Simulation summary

Task: estimate the HSE06 result for Ni2SnZr(10-10) (space group P63/mmc) (3.7 Å thin film).
Answer: electronic DOS in a window of about ±0.2 eV centered on the Fermi energy 0.414 states/eV per atom